Calculated properties

Si3N4 on Si(111), Si atom (bonded to 3 N at 1.73 to 1.81 Å and 1 Si at 2.63 Å; 2.2 Å from the defect's centre; 1.1 Å into the amorphous Si3N4 from the interface) at an N vacancy (charge 0; spin moment 1 μB; 1.2 Å into the amorphous Si3N4 from the interface) in a stack | HSE06 (remark: one small model of the interface) | intrinsic-atomic-orbital (IAO) charge of Si (ground state): 1.07 e
boron at a Σ19 [1-10](116) symmetrical tilt grain boundary in body-centered cubic tungsten, interstitial dopant, areal concentration 1.62×10¹⁸ m⁻² | PBEsol + Landauer transport (remark: the same calculation in r2SCAN missed its lab check on pure metals' clean boundaries; the functionals differ widely on the added resistance; may not be converged) | specific resistance added to the clean boundary's: -0.11 fΩ m² | specific resistance: 1.08 fΩ m² | mean electron reflection probability: 50.8 % | Landauer conductance per area: 0.4722 ×10¹⁵ S/m²
Si(110), with one H on each top Si atom, then modified (added HF: 4.8 per nm²), recoil ejection of F from the surface, kick along the outward normal to the F atom, which has 1 F-Si bond to the surface and is outermost, 1.25 nm² cell at 0 K, one trajectory after a recoil of 8.576 eV | r2SCAN molecular dynamics | kinetic energy of the F along the normal (at 6 fs): 6.77 eV | kinetic energy of the F along the normal (at 13.03 fs): 4.60 eV | kinetic energy of the F along the normal (at 20.03 fs): 3.25 eV | kinetic energy of the F along the normal (at 30.53 fs): 2.22 eV | kinetic energy of the F along the normal (at 41.03 fs): 1.74 eV | kinetic energy of the F along the normal (at 54.53 fs): 1.43 eV
BaTiO3–CaTiO3 perovskite superlattice with (001) orientation, 1 and 1 cation planes in turn, stress-free, space group Aem2, pseudocubic axes a ≤ b | LDA (remark: not checked against measurements) | mean polar displacement of Ti along a: 0.000 Å | mean polar displacement of Ti along b: 0.188 Å | mean polar displacement of Ti along c: 0.000 Å
clean Si0.5Ge0.5(100)-p(2×2) with asymmetric dimers after uptake of 1.6 O/nm², cell area 1.23 nm² | rev-vdW-DF2//r2SCAN+rVV10 (remark: a rebuilt layer, which a real surface needn't reach; one random arrangement of the alloy; r2SCAN+rVV10 missed its lab check on level shifts) | shift of the vacuum level from the unmodified surface (against the potential deep in the slab): 0.16 eV
Ga-Zn-O in the amorphous phase (Ga:Zn at. ratio 1:2), O atom (bonded to 1 Ga and 2 Zn; 3.46 Å from the defect) at an O vacancy (charge 0; the missing O was bonded to 4 Zn; nearest metals Zn at 1.5 Å, Zn at 1.6 Å, Zn at 1.9 Å, Zn at 2.2 Å and Zn at 3.1 Å) | LAK on r2SCAN geometries (remark: such values missed their lab check; a learned potential made the glass) | quadrupole coupling C_Q of ¹⁷O: 4.70 MHz
Si(OEt)4 adsorbed on amorphous HfO2 with 6.7 F per nm², coverage 0.84 per nm², intact | RPBE-D3//r2SCAN+rVV10 (remark: not checked against measurements; one small patch, and a learned potential made the glass; the surface is metastable, as it has a lower form) | adsorption energy (negative if bound): -1.87 eV
hydroxylated α-Al2O3(0001) with 15.3 bridging OH/nm², reaction O-AlMe(OiPr)* + O3 → O-Al(OiPr)(CH2-OOOH)* (oxidant's insertion; following O-H* + AlMe2(OiPr) → O-AlMe(OiPr)* + CH4; the grafted Al is bonded to one O and one OH of the surface), surface supercell of 1.37 nm² | RPBE//r2SCAN+rVV10 (remark: not checked against measurements; other bonds change too) | reaction energy (from the separated reactants to the product): -3.51 eV